First-principles data

According to r²SCAN+rVV10, AsBrCd₃I₂ (space group Pm) has an electron density-of-states effective mass of 0.18 mₑ, a CB effective density of states at 300 K of 1.9e+18 cm⁻³, an E_CB2 − E_CB1 of 1.01 eV, an effective hole mass of 0.44 mₑ, a hole density-of-states effective mass of 0.89 mₑ and an effective density of states in the valence band at 300 K of 2.1e+19 cm⁻³.
At the r²SCAN+rVV10 level, Dy₂Rb₃S₆Tm (space group C2/m) shows an electron density-of-states effective mass of 1.3 mₑ, a CB effective density of states at 300 K of 3.8e+19 cm⁻³, an E_CB2 − E_CB1 of 0.51 eV, an effective hole mass of 0.89 mₑ, a hole density-of-states effective mass of 1.7 mₑ and an effective density of states in the valence band at 300 K of 5.8e+19 cm⁻³.
At the r²SCAN+rVV10 level, Ce₃K₄S₈Ti (space group R3̄m) shows an electron density-of-states effective mass of 1.8 mₑ, a CB effective density of states at 300 K of 5.9e+19 cm⁻³, an E(next same-spin CB) − E(lowest CB) of 0.00 eV, a separation between E_c↑ and E_c↓ of 0.42 eV, a hole density-of-states effective mass of 18 mₑ and an effective density of states in the valence band at 300 K of 1.9e+21 cm⁻³.
At the r2SCAN level, GaSe₈Ta₂V₂ (space group Imm2) shows an electron density-of-states effective mass of 0.96 mₑ, a CB effective density of states at 300 K of 2.4e+19 cm⁻³, an E(next same-spin CB) − E(lowest CB) of 0.00 eV, a separation between E_c↑ and E_c↓ of 0.51 eV, an effective hole mass of 5.5 mₑ and a hole density-of-states effective mass of 4.6 mₑ.
At the r²SCAN+rVV10 level, C₁₂H₂₁NO (space group P1̄) shows an electron density-of-states effective mass of 3.8 mₑ, a CB effective density of states at 300 K of 1.8e+20 cm⁻³, an E_CB2 − E_CB1 of 0.08 eV, an effective hole mass of 17 mₑ, a hole density-of-states effective mass of 14 mₑ and an effective density of states in the valence band at 300 K of 1.3e+21 cm⁻³.
At the r²SCAN+U level, FeMgNpO₆ (space group P3̄1c) shows an electron density-of-states effective mass of 47 mₑ, a CB effective density of states at 300 K of 8e+21 cm⁻³, an E(next same-spin CB) − E(lowest CB) of 0.00 eV, an effective hole mass of 5.0 mₑ, a hole density-of-states effective mass of 5.9 mₑ and an effective density of states in the valence band at 300 K of 3.6e+20 cm⁻³.
At the r²SCAN+rVV10 level, SbO2H5Cl6 (space group C2/c) shows an electron density-of-states effective mass of 0.92 mₑ, a CB effective density of states at 300 K of 2.2e+19 cm⁻³, an E_CB2 − E_CB1 of 0.13 eV, an effective hole mass of 4.7 mₑ, a hole density-of-states effective mass of 5.3 mₑ and an effective density of states in the valence band at 300 K of 3.1e+20 cm⁻³.
At the r2SCAN level, CoKMoS₃ (space group P2₁/m) shows an electron density-of-states effective mass of 3.8 mₑ, a CB effective density of states at 300 K of 1.9e+20 cm⁻³, an E(next same-spin CB) − E(lowest CB) of 0.18 eV, an effective hole mass of 2.3 mₑ, a hole density-of-states effective mass of 2.4 mₑ and an effective density of states in the valence band at 300 K of 9.5e+19 cm⁻³.
At the r2SCAN level, B₆CdO₁₈SnSr₆ (space group R3̄) shows an electron density-of-states effective mass of 0.59 mₑ, a CB effective density of states at 300 K of 1.1e+19 cm⁻³, an E_CB2 − E_CB1 of 1.56 eV, an effective hole mass of 11 mₑ, a hole density-of-states effective mass of 13 mₑ and an effective density of states in the valence band at 300 K of 1.1e+21 cm⁻³.
At the r²SCAN+rVV10 level, C₁₃H₁₇ClN₄O₃ (space group P1̄) shows an electron density-of-states effective mass of 9.1 mₑ, a CB effective density of states at 300 K of 6.8e+20 cm⁻³, an E_CB2 − E_CB1 of 0.05 eV, an effective hole mass of 4.6 mₑ, a hole density-of-states effective mass of 5.4 mₑ and an effective density of states in the valence band at 300 K of 3.2e+20 cm⁻³.
At the r2SCAN level, O₈PuSc₂Tl (space group Cmmm) shows an electron density-of-states effective mass of 9.6 mₑ, a CB effective density of states at 300 K of 7.4e+20 cm⁻³, an E(next same-spin CB) − E(lowest CB) of 0.06 eV, an effective hole mass of 1.3 mₑ, a hole density-of-states effective mass of 1.4 mₑ and an effective density of states in the valence band at 300 K of 4e+19 cm⁻³.
According to r²SCAN+rVV10, K6SnI8 (space group Fm-3m) has an electron density-of-states effective mass of 1.8 mₑ, a CB effective density of states at 300 K of 5.8e+19 cm⁻³, an E_CB2 − E_CB1 of 0.37 eV, an effective hole mass of 3.1 mₑ, a hole density-of-states effective mass of 7.7 mₑ and an effective density of states in the valence band at 300 K of 5.4e+20 cm⁻³.